formula  space group  case  theory  remark  result
Ti3SnC  P4/mbm  -  OFR2  -  near-Fermi-level density of states (DOS, window half-width ≈ 0.2 eV) 0.934 states/eV per atom
CoNi₂Al₂(001) surface  I4/mmm  14.4 Å thick layer  HISS  -  near-Fermi-level density of states (DOS, window half-width ≈ 0.2 eV) 0.334 states/eV per atom
ZrAu₂(110) surface  I4/mmm  12.5 Å thick layer  LDA  -  near-Fermi-level density of states (DOS, window half-width ≈ 0.2 eV) 0.541 states/eV per atom
ScZrP₂(112̄0) surface  R3̄m  7.4 Å thick layer  HSE  doubtful  near-Fermi-level density of states (DOS, window half-width ≈ 0.2 eV) 0.372 states/eV per atom
HfZr2  Cmcm  (001) surface, 5.1 Å film  r²SCAN  -  near-Fermi-level density of states (DOS, window half-width ≈ 0.2 eV) 1.527 states/eV per atom
MgLa₃Al  -  slab model of the (001) surface, approximately 11 Å in thickness, {110}-oriented with respect to the parent tetragonal axes  GGA-PBEsol  -  near-Fermi-level density of states (DOS, window half-width ≈ 0.2 eV) 1.060 states/eV per atom
Ru₅Rh(100) surface  C2/m  9.4 Å thick layer  r²SCAN  -  near-Fermi-level density of states (DOS, window half-width ≈ 0.2 eV) 1.186 states/eV per atom
Au8Sb  -  (110) film, about 13 Å thick, with Pd for the outermost Au  HSE  -  near-Fermi-level density of states (DOS, window half-width ≈ 0.2 eV) 0.259 states/eV per atom
Ta₃AsP₂  P6̄m2  -  HISS  -  near-Fermi-level density of states (DOS, window half-width ≈ 0.2 eV) 0.111 states/eV per atom
Ti2MoGe2  P4/mbm  -  LDA  -  near-Fermi-level density of states (DOS, window half-width ≈ 0.2 eV) 0.409 states/eV per atom
Zr2Ru3PdSi3  Amm2  (010) surface, 10.9 Å film  r²SCAN  -  near-Fermi-level density of states (DOS, window half-width ≈ 0.2 eV) 0.576 states/eV per atom
CoAgCu  C2/m  (110) surface, 10.1 Å film  vdW-DF2  -  near-Fermi-level density of states (DOS, window half-width ≈ 0.2 eV) 0.831 states/eV per atom; electron spin polarization in an energy window around EF -61.02 %; maximum site-projected spin moment 1.788 Bohr magnetons
IrRh₂Zn(100) surface  I4/mmm  7.6 Å thick layer  optPBE-vdW  -  near-Fermi-level density of states (DOS, window half-width ≈ 0.2 eV) 1.207 states/eV per atom
NiCu2Sn4  C2/m  (010) surface, 4.1 Å film  GGA-PBEsol  -  near-Fermi-level density of states (DOS, window half-width ≈ 0.2 eV) 0.582 states/eV per atom
ScPt₂In  -  slab model of the (110) surface, ca. 9 Å thick, outermost indium exchanged for gallium  HSE  -  near-Fermi-level density of states (DOS, window half-width ≈ 0.2 eV) 0.307 states/eV per atom
MgWRh₂  P4/mmm  -  LDA  -  near-Fermi-level density of states (DOS, window half-width ≈ 0.2 eV) 0.587 states/eV per atom; average electron speed at the Fermi level 5.749 10⁵ m/s; G_VRH 107.1 GPa; aggregate Young's modulus Y (VRH) 271.7 GPa; single-crystal elastic constant C11 399.8 GPa; single-crystal elastic constant C12 95.50 GPa
FeCo₃Ge(001) surface  Cmcm  7.9 Å thick layer  r²SCAN  -  near-Fermi-level density of states (DOS, window half-width ≈ 0.2 eV) 0.568 states/eV per atom; electron spin polarization in an energy window around EF -32.10 %; maximum site-projected spin moment 3.204 Bohr magnetons
TiV₅Mn₄(101) surface  P4/mmm  11.2 Å thick layer  HSEsol  -  near-Fermi-level density of states (DOS, window half-width ≈ 0.2 eV) 0.476 states/eV per atom
TiVAl₂(110) surface  P4/mmm  7.7 Å thick layer  LDA  -  near-Fermi-level density of states (DOS, window half-width ≈ 0.2 eV) 0.909 states/eV per atom
Rh2In2Sn  P4/mbm  (100) surface, 10.6 Å film  LDA  -  near-Fermi-level density of states (DOS, window half-width ≈ 0.2 eV) 0.610 states/eV per atom
Ti₇Cr₆(101̄1) surface  R3̄m  12.3 Å thick layer  r²SCAN  -  near-Fermi-level density of states (DOS, window half-width ≈ 0.2 eV) 1.101 states/eV per atom
Au3In5Sb  Imm2  (010) surface, 7.0 Å film  r²SCAN  -  near-Fermi-level density of states (DOS, window half-width ≈ 0.2 eV) 0.403 states/eV per atom
CaTiIr₂Ge(100) surface  I4̄m2  4.0 Å thick layer  HSE12s  -  near-Fermi-level density of states (DOS, window half-width ≈ 0.2 eV) 0.600 states/eV per atom
YScSi(100) surface  I4/mmm  4.2 Å thick layer  r²SCAN  -  near-Fermi-level density of states (DOS, window half-width ≈ 0.2 eV) 1.272 states/eV per atom